Calculated properties

Compound & Method & Remark & Common logarithm of the rate constant of the back reaction in s⁻¹ per site, at 300 °C and unit coverages \\
\hline
dissociation of adsorbed AlH$_3$Br into adsorbed AlH$_3$ and Br on Mo(110) & harmonic transition-state theory on r²SCAN+rVV10//rev-vdW-DF2 & the same calculation in rev-vdW-DF2 missed its lab check on barriers; no saddle, as the path falls straight to the products; further bonds break past the saddle & 9.7 \\